Calculated properties

* a free-standing (101) film of 5 cation layers cut from tetragonal (P42/nmc) Hf0.5Zr0.5O2, indexed on a 3.6 × 3.6 × 5.2 Å cell, Hf and Zr in alternate planes, 2×1 cell, bare: one-shot HSE06 on r2SCAN+rVV10 orbitals and geometries (remark: not checked against measurements; the k-mesh can miss a band edge) IP (average of both sides) 7.88 eV, electron affinity χ (two-surface average) 2.25 eV, calculated band gap Eg (counting any surface states) 5.6 eV
* freestanding (001)-oriented HfO2 thin film 4 cation layers thick, cut from the ferroelectric orthorhombic Pca2_1 phase, c as polar axis, F⁻ bound to the positive polar surface and F on O sites of the negative one, areal density 1 per 26 Å² each: HSE06 on r2SCAN+rVV10 geometries (remark: this method missed its lab check; the k-mesh can miss a band edge) bulk-based ionization potential (IP) of the positive polar face 7.67 eV, bulk-referenced IP on the negative side of the polarization 8.76 eV
* slab model of the monoclinic ZrO2 (-111) surface (P21/c, free-standing, 5 cation layers), 3 H2O(ads) per side per cell, cell area 44 Å²: one-shot HSE06 on r2SCAN+rVV10 orbitals and geometries (remark: not checked against measurements; sensitive to the arrangement of H; the k-mesh can miss a band edge) IP (average of both sides) 6.96 eV, electron affinity χ (two-surface average) 1.56 eV, calculated band gap Eg (counting any surface states) 5.4 eV